Calculated properties

r²SCAN+rVV10 run on monoclinic Be₂Ge₂PSbAs₂ [C2] finished: heat of formation = -0.2 eV per atom
PBEsol run on tetragonal ZrAu₂ [I4/mmm], (100) facet, thickness t = 3.5 Å finished: calculated energy gap = 0.0 eV
HISS run on monazite LaPO₄, Cl substituting for O (site 2 of 4), 1 out of 16 finished: calculated largest energy gap near the Fermi level = 3.222 eV, calculated HOMO-LUMO gap = 3.222 eV, net magnetic moment of the simulation cell (spin only) = 1 Bohr magnetons, maximum atom-resolved spin moment = 0.152 Bohr magnetons; vs measured: undoped LaPO4 (P21/c): band gap = 8.7 eV
MS0 run on orthorhombic LaPtAuAl₅ [Imm2] finished: N(E) within ~0.4 eV of EF = 0.293 states/eV per atom